DFT-r2SCAN predicts that Nb2 Si2 Ta1 Ti1 in Immm (remark: doubtful: the cell and its end members may not have kept one structure) has a NbTiSi–NbTaSi mixing energy (I4/mmm endmembers as reference) of -9.964 meV/atom.
r²SCAN+SOC gives Nb4 Si4 Ta1 Ti3 in C2/m (remark: doubtful: the cell and its end members may not have kept one structure) a NbTiSi–NbTaSi mixing energy (I4/mmm endmembers as reference) of -5.900 meV/atom.